Computed values

1. near-interface Al_Zn in an a-Al2O3/a-InGaZn4O7 stack, 6.9 Å from interface 2 in a-InGaZn4O7, coordinated by 4 O: TASK (remark: one site in one model; shallow levels aren't counted) stable charge across the gap of amorphous InGaZn4O7 1 e
2. near-interface Ge_Zn in an a-HfO2/a-InGaZn4O7 stack, distance from interface 1 into the amorphous InGaZn4O7: 1.7 Å: HISS (remark: one site in one model; shallow levels aren't counted) stable charge across the gap of amorphous InGaZn4O7 2 e